DFT results

| crystal | symmetry | case | method | remark | result |
|---|---|---|---|---|---|
| monoclinic HfO2 | P21/c | Lu on Hf's site next to interstitial F | PBE0 | Lu_Hf–F_i(0) can rearrange into a lower defect; the host may rearrange around Lu_Hf–F_i(0); the host may rearrange around Lu_Hf–F_i(-1); Lu_Hf–F_i can rearrange into a lower defect | (-1/0) charge transition level above the VBM 1.22 eV |
| CsKZrS3 | C2/c, #15 | Al_Zr | r2SCAN+rVV10 with HSE06 band edges | - | (+1/+3) charge transition level above the VBM 0.21 eV; (+1/+3) charge transition level below the CBM 2.79 eV; (-1/+1) charge transition level above the VBM 1.28 eV; (-1/+1) charge transition level below the CBM 1.72 eV |
| alpha-Ge | - | C_Ge–H_i pair | r2SCAN | - | (-1/0) charge transition level above the VBM 0.33 eV |
| ZrSiO4 | I4_1/amd, #141 | La_Zr–N_O pair | PBE0 | La_Zr–N_O(+5) may not be converged; La_Zr–N_O(+4) may not be converged; the host may rearrange around La_Zr–N_O(+4); the host may rearrange around La_Zr–N_O(+5) | (+4/+5) charge transition level above the VBM 0.60 eV |
| MgSe2O5 | Pbcn, #60 | Al_Mg | r2SCAN with HSE06 band edges | - | (0/+1) charge transition level above the VBM 2.60 eV; (0/+1) charge transition level below the CBM 1.79 eV |
| fluorite CaF2 | - | V_F–V_F pair | HSE06 | at or just beyond a band edge in HSE06 | (-2/-1) charge transition level above the VBM 9.58 eV; (-2/-1) charge transition level below the CBM -0.12 eV |
| ZnAl2GeN4 | I-42m, #121 | Li_Zn | HSE06 | further charges may be stable | (-1/0) charge transition level above the VBM 0.75 eV; (-1/0) charge transition level below the CBM 3.48 eV |
| Ga2GeO5 | Cmcm, #63 | Sb_Ge | r2SCAN with HSE06 band edges | further charges may be stable | (-1/+1) charge transition level above the VBM 4.25 eV; (-1/+1) charge transition level below the CBM 0.29 eV |